Relaxed structures from a DFT study of interstitial Mo in Bi3SbTe6 (R-3m)

They can include metastable forms and reference structures, such as a clean host or a free molecule. Learned potentials proposed many of the starting structures, and made any amorphous part.

A periodic cell (Bi36MoSb12Te72, charge +3, atomic moments summing to 2.6 μB), relaxed in r2SCAN+rVV10:
121
Lattice="-4.3691 -12.6126 10.4233 -13.1074 2.5225 10.4233 -13.1074 -2.5225 -10.4233" pbc="T T T"
Te -15.352 -3.822 -6.629
Mo -6.554 -1.263 -5.212
Te -17.456 -2.596 -3.773
Te -13.05 -2.512 -3.83
Te -15.323 -6.255 -3.73
Te -8.658 -2.521 -3.725
Bi -13.065 -5.009 -2.074
Bi -19.683 -1.294 -2.104
Bi -15.265 -1.281 -2.111
Bi -15.304 -8.833 -2.044
Sb -17.485 -5.052 -2.012
Sb -8.668 -5.117 -2.002
Bi -10.937 -1.184 -2.021
Bi -6.538 -1.25 -1.752
Te -15.274 -11.359 0.003
Te -17.472 -7.571 0.005
Te -13.093 -7.557 0.017
Te -8.739 -7.569 0.002
Te -24.006 -3.757 0.04
Te -19.656 -3.767 -0.008
Te -15.283 -3.77 0.016
Te -10.89 -3.77 0.003
Te -13.107 -0.001 0.001
Te 0 -0.001 0
Te -6.559 -3.839 0.067
Te -8.767 0.01 0.063
Te -4.333 0.013 0.065
Sb -21.957 -2.557 1.931
Bi -15.288 -13.928 2.013
Bi -21.848 -10.089 2.048
Sb -17.419 -10.059 2.047
Bi -13.061 -10.013 1.968
Bi -24.048 -6.314 2.05
Bi -19.656 -6.279 2.029
Bi -15.297 -6.268 2.039
Bi -10.905 -6.246 2.05
Bi -17.411 -2.534 2.02
Sb -13.064 -2.535 2.015
Bi -19.636 -13.848 2.125
Bi -6.555 -6.309 2.12
Bi -26.25 -2.552 2.056
Bi -8.733 -2.531 2.112
Sb -4.352 -2.525 2.083
Te -19.604 -8.856 3.737
Te -15.341 -8.871 3.735
Te -21.87 -4.964 3.725
Te -23.998 -1.32 3.734
Te -15.213 -1.325 3.749
Te -19.707 -1.175 3.718
Te -17.435 -12.556 3.767
Te -13.049 -12.633 3.766
Te -24.104 -8.875 3.75
Te -6.653 -8.904 3.771
Te -10.885 -8.841 3.758
Te -26.23 -5.06 3.821
Te -17.486 -5.024 3.807
Te -13.112 -4.975 3.76
Te -4.368 -4.998 3.787
Te -10.995 -1.296 3.789
Te -6.499 -1.294 3.793
Te -21.843 -12.6 3.85
Te -8.743 -5.057 3.864
Te -24.084 -11.318 6.631
Te -19.59 -11.318 6.636
Te -26.215 -7.616 6.638
Te -21.843 -7.558 6.563
Te -13.098 -7.589 6.617
Te -4.353 -7.553 6.603
Te -8.741 -0.013 6.574
Te -10.878 -11.44 6.707
Te -15.371 -11.291 6.679
Te -6.586 -11.295 6.692
Te -17.473 -7.639 6.666
Te -8.715 -7.649 6.699
Te -19.698 -3.778 6.668
Te -10.98 -3.758 6.686
Te -23.93 -3.71 6.653
Te -15.243 -3.743 6.69
Te -6.48 -3.738 6.673
Te -13.151 -0.057 6.657
Te -17.535 0.019 6.658
Sb -26.232 -10.089 8.342
Bi -21.851 -10.083 8.314
Bi -24.029 -6.305 8.305
Bi -10.948 1.235 8.299
Sb -17.521 -10.079 8.411
Bi -13.173 -10.079 8.404
Bi -4.335 -10.061 8.368
Bi -19.679 -6.37 8.378
Bi -15.286 -6.346 8.386
Bi -10.929 -6.333 8.395
Bi -6.536 -6.299 8.374
Sb -13.164 -2.554 8.377
Bi -8.737 -2.524 8.375
Bi -15.296 1.314 8.414
Sb -8.628 -10.056 8.494
Bi -17.523 -2.601 8.456
Te -26.252 -12.626 10.36
Te -21.817 -12.623 10.363
Te -6.579 -8.856 10.384
Te -24.025 -8.776 10.359
Te -19.694 -8.847 10.424
Te -15.301 -8.844 10.408
Te -10.928 -8.846 10.432
Te -17.491 -5.056 10.408
Te -13.112 -5.042 10.419
Te -8.738 -5.045 10.423
Te -15.311 -1.256 10.421
Bi -24.047 -11.364 12.178
Bi -19.648 -11.432 12.449
Sb -13.1 -7.561 12.436
Sb -21.914 -7.496 12.428
Bi -15.32 -11.332 12.537
Bi -10.901 -11.318 12.528
Bi -17.517 -7.604 12.497
Bi -15.279 -3.781 12.468
Te -21.926 -10.094 14.151
Te -13.127 -10.017 14.197
Te -15.261 -6.357 14.156
Te -17.534 -10.101 14.255
Te -15.233 -8.791 17.053

A periodic cell (Bi18MoSb6Te36, charge +4, net moment 2 μB), relaxed in HSE06:
61
Lattice="-4.3691 -2.5225 -10.4233 8.7383 5.045 -10.4233 0 -15.1351 0" pbc="T T T"
Bi 4.468 -0.075 -18.836
Sb 4.319 -7.532 -18.748
Te 2.029 1.171 -17.204
Te 4.321 -10.014 -17.08
Te 2.225 -6.293 -17.106
Te 4.408 -2.534 -17.079
Te 2.263 -8.787 -14.198
Te 6.516 -8.75 -14.196
Te -0.007 -5.089 -14.205
Te 4.335 -5.073 -14.174
Te 6.628 -1.216 -14.196
Te 4.437 2.559 -14.247
Te 0.022 -12.813 -14.06
Te 2.029 -1.137 -14.057
Bi -2.26 -11.372 -12.455
Bi 2.334 -11.3 -12.465
Bi 0.048 -7.626 -12.481
Sb 4.366 -7.51 -12.526
Bi 2.125 -3.834 -12.457
Bi 6.53 -3.716 -12.482
Bi 4.492 0.103 -12.462
Bi 6.621 3.821 -12.516
Bi -2.163 -3.903 -12.447
Sb 0.003 0.003 -12.15
Te 4.38 -10.079 -10.504
Te 6.571 1.263 -10.506
Te 0.015 -10.121 -10.429
Te -2.183 -6.303 -10.429
Te 2.184 -6.307 -10.426
Te 6.555 -6.307 -10.427
Te 4.35 -2.495 -10.427
Te 2.181 1.259 -10.415
Te -2.197 -13.874 -10.339
Te -0.009 -2.532 -10.341
Sb 4.367 2.521 -8.664
Bi -0.114 -12.711 -8.376
Bi -2.162 -8.897 -8.375
Bi 2.244 -8.771 -8.412
Bi 6.541 -8.706 -8.411
Bi 4.321 -4.992 -8.372
Bi 2.041 -1.311 -8.377
Bi 6.632 -1.237 -8.41
Sb 0.005 -5.104 -8.324
Bi -2.243 -1.295 -8.331
Te 2.333 -11.46 -6.775
Te 4.35 0.178 -6.774
Te -2.265 -11.394 -6.652
Te 0.031 -7.538 -6.682
Te 4.377 -7.529 -6.657
Te -2.145 -3.864 -6.656
Te -0.066 -15.17 -6.595
Te 2.11 -3.834 -6.65
Mo 4.369 2.521 -5.219
Te -0.04 -10.075 -3.78
Te 0.052 -2.595 -3.771
Te 2.143 -6.319 -3.749
Te 2.352 -13.771 -3.634
Sb 0.046 -5.076 -2.101
Bi -0.098 -12.533 -2.018
Te -0.001 -7.567 -0.005
Te 0.003 0.002 -0.004

A periodic cell (Bi18MoSb6Te36, charge +3, net moment 3 μB), relaxed in HSE06:
61
Lattice="-4.3691 -2.5225 -10.4233 8.7383 5.045 -10.4233 0 -15.1351 0" pbc="T T T"
Sb 4.327 -7.543 -18.764
Bi 4.454 -0.063 -18.825
Te 2.068 1.194 -17.162
Te 4.336 -10.013 -17.077
Te 2.232 -6.291 -17.117
Te 4.404 -2.536 -17.086
Te 2.264 -8.795 -14.175
Te 6.505 -8.762 -14.196
Te -0.006 -5.083 -14.191
Te 4.334 -5.078 -14.158
Te 6.623 -1.21 -14.174
Te 4.433 2.559 -14.246
Te 0.024 -12.767 -14.106
Te 2.064 -1.163 -14.105
Bi 0.04 -7.619 -12.469
Sb 4.371 -7.518 -12.505
Bi -2.169 -3.886 -12.451
Bi 6.529 -3.725 -12.469
Bi 6.614 3.818 -12.515
Bi -2.251 -11.377 -12.447
Bi 2.334 -11.316 -12.449
Bi 2.129 -3.828 -12.447
Bi 4.475 0.111 -12.448
Sb 0.012 0.008 -12.223
Te 4.382 -10.076 -10.489
Te 6.571 1.265 -10.489
Te -2.202 -13.874 -10.358
Te 0.021 -10.127 -10.427
Te -2.183 -6.307 -10.426
Te 2.185 -6.306 -10.426
Te 6.553 -6.305 -10.425
Te -0.01 -2.537 -10.358
Te 4.347 -2.485 -10.426
Te 2.184 1.261 -10.421
Sb 4.357 2.515 -8.611
Bi -0.102 -12.722 -8.398
Bi -2.16 -8.886 -8.382
Bi 2.239 -8.779 -8.413
Bi 6.542 -8.724 -8.4
Bi 4.332 -4.994 -8.382
Bi 2.039 -1.295 -8.399
Bi 6.623 -1.236 -8.413
Sb 0.001 -5.094 -8.341
Bi -2.24 -1.293 -8.335
Te -2.254 -11.399 -6.674
Te 2.302 -11.442 -6.737
Te 0.036 -7.534 -6.693
Te 4.376 -7.529 -6.663
Te -2.134 -3.849 -6.654
Te 2.107 -3.819 -6.674
Te 4.348 0.147 -6.737
Te -0.06 -0.035 -6.602
Mo 4.368 2.522 -5.218
Te -0.035 -10.076 -3.768
Te 0.035 -2.598 -3.771
Te 2.136 -6.319 -3.733
Te 2.304 1.331 -3.683
Sb 0.042 -5.068 -2.081
Bi -0.081 -12.548 -2.027
Te 0 -7.567 -0.002
Te 0.002 0.001 -0.003

A periodic cell (Bi18MoSb6Te36, charge +2, net moment 2 μB), relaxed in HSE06:
61
Lattice="-4.3691 -2.5225 -10.4233 8.7383 5.045 -10.4233 0 -15.1351 0" pbc="T T T"
Sb 4.336 -7.552 -18.794
Bi 4.423 -0.054 -18.823
Te 2.231 -6.299 -17.155
Te 4.344 -10.011 -17.11
Te 4.388 -2.53 -17.092
Te 2.239 1.292 -16.995
Te 0.034 -12.799 -14.157
Te 2.27 -8.811 -14.156
Te 6.516 -8.766 -14.18
Te -0.008 -5.099 -14.212
Te 4.336 -5.082 -14.166
Te 6.61 -1.198 -14.156
Te 2.041 -1.137 -14.156
Te 4.443 2.565 -14.229
Bi -2.24 -11.366 -12.505
Bi 2.327 -11.325 -12.451
Bi 0.019 -7.63 -12.477
Bi -2.149 -3.824 -12.497
Bi 2.144 -3.824 -12.506
Bi 6.51 -3.737 -12.476
Bi 6.625 3.824 -12.485
Sb 4.383 -7.572 -12.445
Bi 4.464 0.11 -12.45
Sb 0.074 0.043 -12.24
Te 4.38 -10.074 -10.491
Te 6.572 1.262 -10.49
Te -2.186 -13.869 -10.374
Te 0.012 -10.133 -10.431
Te -2.191 -6.29 -10.444
Te 2.187 -6.305 -10.449
Te 6.564 -6.319 -10.442
Te -4.347 -2.509 -10.435
Te 0.002 -2.525 -10.376
Te 4.337 -2.49 -10.429
Te 2.163 1.249 -10.417
Bi -0.093 -12.709 -8.396
Bi -2.178 -8.866 -8.413
Bi 2.232 -8.794 -8.433
Bi 6.534 -8.755 -8.398
Sb -0.002 -5.081 -8.373
Bi 4.341 -5.021 -8.413
Bi -2.207 -1.274 -8.366
Bi 2.054 -1.293 -8.396
Bi 6.607 -1.237 -8.432
Sb 4.301 2.484 -8.154
Te -2.266 -11.388 -6.695
Te 0.028 -7.53 -6.732
Te 4.372 -7.547 -6.668
Te -2.128 -3.845 -6.688
Te 2.112 -3.836 -6.695
Te -0.044 -15.159 -6.598
Te 2.118 -11.335 -6.557
Te 4.35 -0.065 -6.558
Mo 4.37 2.523 -5.403
Te 2.287 -13.812 -3.799
Te -0.048 -10.071 -3.789
Te 0.036 -2.588 -3.756
Te 2.135 -6.316 -3.741
Bi -0.019 -12.561 -2.072
Sb 0.001 -5.031 -2.021
Te 0.002 -7.566 -0.024

A periodic cell (Bi18MoSb6Te36, charge +1, net moment 3 μB), relaxed in HSE06:
61
Lattice="-4.3691 -2.5225 -10.4233 8.7383 5.045 -10.4233 0 -15.1351 0" pbc="T T T"
Sb 4.354 -7.574 -18.798
Bi 4.392 -0.069 -18.842
Te 2.244 -6.315 -17.155
Te 4.352 -10.017 -17.125
Te 4.394 -2.533 -17.083
Te 2.233 1.289 -17.003
Te 0.016 -12.749 -14.181
Te 2.265 -8.82 -14.154
Te 6.51 -8.775 -14.159
Te 0.005 -5.093 -14.209
Te 4.351 -5.084 -14.156
Te 2.076 -1.177 -14.181
Te 6.602 -1.197 -14.154
Te 4.42 2.552 -14.212
Bi -2.224 -11.339 -12.48
Bi 2.27 -11.349 -12.464
Bi 0.024 -7.617 -12.487
Bi -2.133 -3.82 -12.483
Bi 2.175 -3.824 -12.481
Bi 6.524 -3.738 -12.486
Bi 4.414 0.073 -12.464
Bi 6.603 3.812 -12.467
Sb 4.386 -7.599 -12.423
Sb 0.067 0.039 -12.295
Te 4.379 -10.067 -10.47
Te 6.578 1.257 -10.469
Te -2.175 -13.874 -10.399
Te 0.017 -10.124 -10.424
Te -2.187 -6.286 -10.438
Te 2.19 -6.301 -10.439
Te 6.569 -6.318 -10.437
Te -4.35 -2.512 -10.434
Te 0.004 -2.514 -10.4
Te 4.347 -2.49 -10.423
Te 2.151 1.242 -10.439
Bi -0.065 -12.68 -8.389
Bi -2.185 -8.864 -8.4
Bi 2.21 -8.772 -8.438
Bi 6.505 -8.774 -8.417
Sb -0.013 -5.054 -8.376
Bi 4.339 -5.028 -8.4
Bi -2.198 -1.27 -8.377
Bi 2.093 -1.283 -8.389
Bi 6.616 -1.268 -8.438
Sb 4.296 2.481 -8.152
Te -2.25 -11.387 -6.69
Te 0.022 -7.512 -6.731
Te 4.372 -7.539 -6.66
Te -2.13 -3.835 -6.701
Te 2.122 -3.822 -6.69
Te 2.107 -11.306 -6.572
Te 4.369 -0.089 -6.574
Te -0.028 -0.015 -6.614
Mo 4.348 2.51 -5.409
Te 2.267 -13.824 -3.813
Te -0.037 -10.062 -3.786
Te 2.141 -6.303 -3.731
Te 0.027 -2.588 -3.733
Bi -0.008 -12.548 -2.059
Sb -0.021 -5.016 -1.999
Te 0.008 -7.565 -0.015

A periodic cell (Bi18MoSb6Te36), relaxed in HSE06:
61
Lattice="-4.3691 -2.5225 -10.4233 8.7383 5.045 -10.4233 0 -15.1351 0" pbc="T T T"
Sb 4.345 -7.568 -18.814
Bi 4.367 -0.017 -18.792
Te 4.337 -10.016 -17.118
Te 2.214 -6.314 -17.133
Te 4.374 -2.52 -17.081
Te 2.257 1.303 -16.95
Te 0.035 -12.862 -14.185
Te 6.52 -8.755 -14.177
Te -0.014 -5.116 -14.215
Te 4.34 -5.064 -14.197
Te 1.983 -1.108 -14.184
Te 4.446 2.568 -14.206
Te 2.266 -8.805 -14.148
Te 6.615 -1.203 -14.147
Bi -2.221 -11.37 -12.531
Bi -0.003 -7.614 -12.467
Bi -2.136 -3.794 -12.498
Bi 2.15 -3.807 -12.531
Bi 6.511 -3.763 -12.466
Bi 6.626 3.825 -12.48
Bi 2.302 -11.33 -12.446
Sb 4.392 -7.565 -12.428
Bi 4.445 0.091 -12.446
Sb 0.072 0.043 -12.269
Te 4.375 -10.048 -10.526
Te -2.189 -6.292 -10.456
Te 2.193 -6.285 -10.468
Te 6.564 -6.317 -10.456
Te 6.592 1.246 -10.526
Te 0.01 -10.146 -10.431
Te -0.004 -2.557 -10.351
Te -4.345 -2.508 -10.435
Te 4.325 -2.485 -10.43
Te 2.168 1.252 -10.397
Te -2.217 -13.859 -10.35
Bi -0.042 -12.666 -8.384
Bi -2.192 -8.852 -8.417
Bi 2.207 -8.809 -8.401
Bi 6.538 -8.822 -8.369
Sb -0.012 -5.067 -8.392
Bi 4.344 -5.04 -8.417
Bi -2.184 -1.26 -8.386
Bi 2.117 -1.271 -8.385
Bi 6.582 -1.251 -8.402
Sb 4.323 2.494 -8.093
Te -2.285 -11.377 -6.698
Te 4.375 -7.565 -6.657
Te 0.007 -7.539 -6.709
Te 2.11 -3.857 -6.698
Te -2.135 -3.848 -6.695
Te 2.094 -11.302 -6.555
Te 4.366 -0.102 -6.555
Te -0.019 -0.012 -6.607
Mo 4.344 2.51 -5.47
Te -0.069 -10.066 -3.791
Te 2.152 -6.323 -3.774
Te 0.046 -2.589 -3.755
Te 2.334 1.346 -3.799
Bi 0.017 -12.565 -2.074
Sb 0.013 -5.025 -2.005
Te 0.022 -7.571 -0.045

A periodic cell (Bi18MoSb6Te36, charge -1, net moment 1 μB), relaxed in HSE06:
61
Lattice="-4.3691 -2.5225 -10.4233 8.7383 5.045 -10.4233 0 -15.1351 0" pbc="T T T"
Sb 4.358 -7.587 -18.804
Bi 4.322 -0.036 -18.809
Te 4.341 -10.017 -17.121
Te 2.22 -6.321 -17.112
Te 4.387 -2.522 -17.058
Te 2.241 1.291 -16.937
Te 1.99 -1.108 -14.251
Te 0.033 -12.858 -14.249
Te 2.261 -8.812 -14.151
Te 6.519 -8.754 -14.162
Te 0.006 -5.104 -14.22
Te 4.355 -5.069 -14.183
Te 6.605 -1.2 -14.15
Te 4.427 2.555 -14.194
Bi 2.248 -11.355 -12.472
Bi -2.209 -11.343 -12.51
Bi 0.005 -7.602 -12.474
Bi -2.12 -3.787 -12.495
Bi 2.178 -3.806 -12.511
Bi 6.529 -3.761 -12.475
Bi 4.395 0.057 -12.472
Bi 6.606 3.815 -12.465
Sb 4.395 -7.589 -12.407
Sb 0.065 0.037 -12.326
Te -4.332 -10.092 -10.46
Te 4.373 -10.057 -10.492
Te 2.201 -6.273 -10.461
Te 6.583 1.248 -10.493
Te -2.211 -13.857 -10.359
Te 0.023 -10.137 -10.417
Te -2.183 -6.281 -10.448
Te 6.576 -6.317 -10.448
Te 0 -2.553 -10.359
Te -4.343 -2.507 -10.43
Te 4.339 -2.478 -10.417
Te 2.147 1.24 -10.418
Bi -0.042 -12.657 -8.383
Bi 6.498 -8.853 -8.384
Bi -2.191 -8.85 -8.393
Bi 2.2 -8.757 -8.409
Sb -0.023 -5.045 -8.381
Bi 4.348 -5.038 -8.394
Bi -2.182 -1.259 -8.374
Bi 2.125 -1.275 -8.383
Bi 6.625 -1.287 -8.411
Sb 4.28 2.472 -8.15
Te -2.268 -11.372 -6.681
Te 0.005 -7.53 -6.69
Te -2.136 -3.843 -6.697
Te 2.125 -3.846 -6.681
Te 2.113 -11.309 -6.57
Te 4.378 -7.548 -6.635
Te 4.376 -0.081 -6.572
Te -0.009 -0.004 -6.606
Mo 4.326 2.498 -5.488
Te 2.318 -13.794 -3.845
Te -0.044 -10.059 -3.798
Te 2.157 -6.305 -3.761
Te 0.045 -2.591 -3.739
Bi 0.03 -12.555 -2.071
Sb -0.006 -5.013 -1.984

A periodic cell (Bi18MoSb6Te36, charge -2), relaxed in HSE06:
61
Lattice="-4.3691 -2.5225 -10.4233 8.7383 5.045 -10.4233 0 -15.1351 0" pbc="T T T"
Sb 4.38 -7.621 -18.787
Bi 4.263 -0.054 -18.844
Te 4.36 -10.011 -17.112
Te 2.259 -6.318 -17.09
Te 4.42 -2.509 -17.038
Te 2.187 1.263 -16.994
Te -0.016 -12.93 -14.342
Te 1.898 -1.117 -14.343
Te 0.029 -5.099 -14.19
Te 4.378 -5.059 -14.159
Te 4.408 2.544 -14.168
Te 2.276 -8.813 -14.12
Te 6.516 -8.764 -14.148
Te 6.614 -1.191 -14.12
Bi 2.2 -11.369 -12.502
Bi -2.168 -11.33 -12.501
Bi -2.119 -3.788 -12.495
Bi 2.212 -3.78 -12.502
Bi 4.361 0.021 -12.503
Bi 0.021 -7.592 -12.448
Sb 4.415 -7.592 -12.364
Bi 6.543 -3.754 -12.448
Sb 0.042 0.025 -12.386
Bi 6.591 3.805 -12.446
Te 4.367 -10.056 -10.461
Te 2.108 1.217 -10.475
Te 6.582 1.241 -10.462
Te -2.216 -13.861 -10.368
Te -4.299 -10.079 -10.446
Te 0.047 -10.115 -10.385
Te -2.166 -6.266 -10.43
Te 2.229 -6.251 -10.446
Te 6.597 -6.31 -10.43
Te -0.005 -2.555 -10.369
Te -4.349 -2.511 -10.427
Te 4.37 -2.469 -10.385
Bi -0.045 -12.653 -8.404
Bi 6.454 -8.894 -8.42
Bi -2.164 -8.834 -8.377
Bi 2.212 -8.714 -8.387
Sb -0.042 -5.01 -8.365
Bi 4.374 -5.025 -8.376
Bi -2.189 -1.263 -8.362
Bi 2.127 -1.279 -8.404
Bi 6.666 -1.295 -8.387
Sb 4.214 2.432 -8.22
Te -2.236 -11.362 -6.679
Te 0.026 -7.498 -6.667
Te -2.12 -3.831 -6.69
Te 2.148 -3.822 -6.679
Te 2.1 -11.295 -6.619
Te 4.406 -7.53 -6.615
Te 4.375 -0.099 -6.619
Te -0.003 -0.002 -6.61
Mo 4.242 -12.684 -5.559
Te 2.289 1.321 -3.874
Te -0.034 -10.038 -3.766
Te 2.177 -6.292 -3.736
Te 0.037 -2.587 -3.726
Bi 0.03 -12.553 -2.07
Sb 0.002 -4.992 -1.941

A periodic cell (Bi18MoSb6Te36, charge -4), relaxed in HSE06:
61
Lattice="-4.3691 -2.5225 -10.4233 8.7383 5.045 -10.4233 0 -15.1351 0" pbc="T T T"
Sb 4.447 -7.586 -18.861
Bi 4.261 -0.009 -18.82
Te 4.31 -10.034 -17.178
Te 2.189 -6.277 -17.136
Te 4.44 -2.521 -17.083
Te 2.181 1.259 -16.956
Te 0.012 -12.644 -14.376
Te 2.163 -1.235 -14.376
Te 4.541 2.622 -14.375
Te 2.25 -8.686 -14.238
Te 6.526 -8.736 -14.182
Te 6.71 -1.275 -14.238
Te 0.009 -5.224 -14.068
Te 4.334 -5.031 -14.148
Sb -0.01 -0.005 -12.828
Bi 2.323 -11.363 -12.636
Bi 4.427 0.126 -12.636
Bi 6.635 3.831 -12.492
Bi -2.266 -11.3 -12.37
Bi -0.023 -7.693 -12.386
Sb 4.423 -7.647 -12.434
Bi 2.188 -3.88 -12.369
Bi -2.072 -3.792 -12.374
Bi 6.434 -3.74 -12.386
Te 2.047 1.182 -11.046
Te 4.352 -10.095 -10.59
Te 6.54 1.249 -10.59
Te -2.207 -6.307 -10.467
Te 6.542 -6.325 -10.467
Te -2.173 -13.872 -10.363
Te 0.121 -10.284 -10.372
Te -4.35 -10.064 -10.433
Te 2.216 -6.302 -10.433
Te -4.353 -2.513 -10.429
Te 0.008 -2.514 -10.362
Te 4.261 -2.321 -10.373
Bi -2.141 -8.949 -8.387
Bi 6.491 -8.918 -8.396
Sb 0.022 -4.968 -8.437
Bi 4.287 -4.947 -8.387
Bi -2.106 -1.216 -8.362
Bi 0.601 -12.668 -8.208
Bi 2.218 -8.896 -8.243
Bi 6.513 -1.199 -8.242
Bi 2.437 -0.714 -8.209
Sb 3.584 2.07 -8.237
Te -2.166 -3.862 -6.754
Te -2.296 -11.432 -6.707
Te 0.029 -7.578 -6.712
Te 4.406 -7.506 -6.66
Te 2.058 -3.84 -6.706
Te -0.087 -0.05 -6.441
Te 2.08 -11.129 -6.072
Te 4.509 -0.2 -6.073
Mo 4.317 2.493 -5.494
Te 2.084 1.203 -4.002
Te 0.066 -2.593 -3.758
Te 2.179 -6.343 -3.725
Te -0.15 -9.993 -3.646
Bi 0.05 -12.512 -1.952
Sb -0.041 -4.958 -2.01

A periodic cell (Bi18MoSb6Te36, charge +6), relaxed in HSE06:
61
Lattice="-4.3691 -2.5225 -10.4233 8.7383 5.045 -10.4233 0 -15.1351 0" pbc="T T T"
Te 4.381 -5.116 -20.794
Sb 4.386 -7.333 -18.998
Bi 4.328 -0.178 -19.024
Te 2.276 -6.319 -17.105
Te 4.393 -10.146 -17.014
Te 4.328 -2.508 -17.043
Te 2.23 1.287 -16.898
Mo 4.383 2.531 -16.41
Te -0.015 -5.032 -14.273
Te -0.002 -12.675 -14.195
Te 2.218 -8.805 -14.166
Te 6.505 -8.811 -14.151
Te 4.376 -5.131 -14.215
Te 2.129 -1.23 -14.194
Te 6.591 -1.245 -14.165
Te 4.397 2.538 -13.913
Sb -0.025 -15.148 -12.607
Sb 4.434 -7.6 -12.564
Bi -0.011 -7.541 -12.555
Bi 6.571 -3.806 -12.555
Bi -2.244 -11.299 -12.543
Bi 2.2 -3.86 -12.543
Bi -2.092 -3.79 -12.462
Bi 1.938 -11.231 -12.359
Bi 4.35 -0.273 -12.358
Bi 6.769 3.908 -12.282
Te 0.028 -2.518 -10.45
Te -2.168 -13.85 -10.45
Te -0.069 -10.055 -10.441
Te 4.341 -10.085 -10.442
Te -2.203 -6.336 -10.414
Te 2.129 -6.259 -10.372
Te 6.518 -6.307 -10.413
Te 4.364 -2.599 -10.441
Te -4.335 -2.502 -10.39
Te 6.544 1.236 -10.441
Te 2.244 1.297 -10.344
Bi -1.967 -16.268 -8.569
Bi 6.379 -8.775 -8.601
Sb 0.211 -5.146 -8.576
Sb 4.156 2.4 -8.563
Bi -0.036 -12.569 -8.327
Bi 2.159 -8.876 -8.309
Bi -2.209 -8.769 -8.263
Bi 4.408 -5.095 -8.262
Bi 2.204 -1.313 -8.327
Bi 6.5 -1.258 -8.308
Te -2.272 -11.381 -6.685
Te 2.219 -11.416 -6.672
Te 0.034 -7.481 -6.682
Te 2.114 -3.843 -6.685
Te 4.329 0.064 -6.671
Te 4.36 -7.609 -6.62
Te -2.22 -3.734 -6.59
Te 0.021 0.013 -6.647
Te 0.003 -10.108 -3.85
Te 2.112 -6.257 -3.791
Te 2.251 1.301 -3.757
Te -0.01 -2.574 -3.728
Sb 0.004 -4.972 -2.14
Bi 0.04 -12.529 -2.039

A periodic cell (Bi18MoSb6Te36, charge -3, net moment 1 μB), relaxed in HSE06:
61
Lattice="-4.3691 -2.5225 -10.4233 8.7383 5.045 -10.4233 0 -15.1351 0" pbc="T T T"
Sb 4.442 -7.608 -18.834
Bi 4.218 -0.021 -18.801
Te 4.33 -10.027 -17.146
Te 2.264 -6.289 -17.129
Te 4.438 -2.533 -17.074
Te 2.131 1.23 -16.921
Te -0.015 -12.748 -14.385
Te 2.06 -1.207 -14.384
Te 4.5 2.598 -14.303
Te 2.275 -8.7 -14.195
Te 6.711 -1.248 -14.195
Te 6.533 -8.737 -14.146
Te 0.033 -5.152 -14.111
Te 4.376 -5.043 -14.146
Bi 2.277 -11.347 -12.605
Sb 0.035 0.021 -12.604
Bi 4.419 0.078 -12.605
Bi 6.61 3.817 -12.466
Bi -2.184 -11.326 -12.435
Bi 0.008 -7.632 -12.389
Sb 4.417 -7.599 -12.403
Bi -2.092 -3.76 -12.436
Bi 2.206 -3.796 -12.435
Bi 6.501 -3.744 -12.387
Te 2.061 1.19 -10.922
Te 4.352 -10.101 -10.531
Te 6.536 1.252 -10.532
Te -2.126 -13.865 -10.36
Te 0.103 -10.224 -10.372
Te -4.313 -10.07 -10.429
Te -2.182 -6.268 -10.443
Te 2.229 -6.268 -10.428
Te 6.588 -6.323 -10.443
Te -4.361 -2.518 -10.424
Te 0.037 -2.475 -10.361
Te 4.304 -2.366 -10.371
Bi -2.113 -8.87 -8.389
Bi 6.46 -8.95 -8.378
Bi 2.221 -8.73 -8.409
Sb 0.001 -4.961 -8.411
Bi 4.368 -4.961 -8.388
Bi -2.193 -1.266 -8.39
Bi 6.657 -1.28 -8.41
Bi 0.288 -12.744 -8.227
Bi 2.214 -0.945 -8.228
Sb 3.542 2.045 -8.077
Te -2.22 -11.4 -6.716
Te 0.054 -7.507 -6.706
Te -2.15 -3.848 -6.723
Te 2.123 -3.789 -6.715
Te 4.395 -7.501 -6.649
Te -0.114 -0.066 -6.453
Te 2.073 -11.12 -6.321
Te 4.513 -0.212 -6.322
Mo 4.194 2.422 -5.49
Te 2.1 1.212 -4.009
Te -0.076 -10.009 -3.686
Te 2.19 -6.302 -3.723
Te 0.07 -2.586 -3.723
Bi 0.066 -12.545 -2.013
Sb -0.003 -4.987 -1.981

A periodic cell (Bi18MoSb6Te36, charge +5, net moment 1 μB), relaxed in HSE06:
61
Lattice="-4.3691 -2.5225 -10.4233 8.7383 5.045 -10.4233 0 -15.1351 0" pbc="T T T"
Te 4.354 -5.042 -20.818
Bi 4.518 -0.082 -18.861
Sb 4.313 -7.562 -18.769
Te 2.003 -13.964 -17.204
Te 4.339 -10.034 -17.087
Te 2.255 -6.329 -17.09
Te 4.413 -2.537 -17.089
Te 4.423 -12.557 -14.239
Te 2.288 -8.794 -14.176
Te 6.524 -8.77 -14.195
Te -0.02 -5.097 -14.205
Te 4.361 -5.09 -14.189
Te 6.599 -1.226 -14.185
Te 0.051 -12.807 -14.055
Te 1.962 -1.118 -14.129
Bi -2.233 -11.398 -12.501
Bi 6.615 -11.307 -12.518
Bi 0.082 -7.622 -12.49
Sb 4.394 -7.515 -12.5
Bi 2.125 -3.825 -12.516
Bi 6.493 -3.73 -12.46
Bi 4.409 0.094 -12.516
Bi 2.374 -11.271 -12.385
Bi -2.178 -3.939 -12.394
Sb 0.037 -0.023 -12.134
Te 4.392 -10.06 -10.497
Te 4.386 -2.526 -10.464
Te 6.507 1.263 -10.452
Te -2.181 -13.872 -10.36
Te 0 -10.124 -10.432
Te -2.188 -6.301 -10.414
Te 2.2 -6.304 -10.44
Te 6.572 -6.317 -10.424
Te 0.037 -2.509 -10.378
Te 2.182 1.244 -10.406
Sb 4.483 2.445 -8.698
Bi -0.117 -12.707 -8.398
Bi -2.168 -8.915 -8.363
Bi 2.198 -8.764 -8.414
Bi 6.533 -8.716 -8.369
Bi 4.346 -4.999 -8.369
Bi -2.235 -1.305 -8.356
Bi 6.675 -1.299 -8.424
Sb 0.028 -5.085 -8.328
Bi 2.076 -1.262 -8.323
Te -2.259 -11.419 -6.668
Te 0.034 -7.501 -6.701
Te 4.354 -7.549 -6.651
Te -2.118 -3.853 -6.675
Te 2.133 -3.822 -6.651
Te 4.357 0.223 -6.75
Te -0.062 -15.167 -6.603
Te 2.052 -11.33 -6.5
Mo 4.192 -12.47 -5.304
Te 0.03 -10.102 -3.848
Te 2.134 -6.309 -3.759
Te 0.039 -2.599 -3.761
Te 2.388 1.373 -3.596
Sb 0.057 -5.095 -2.157
Bi -0.081 -12.548 -2.041
Te 0.011 0.006 -0.012
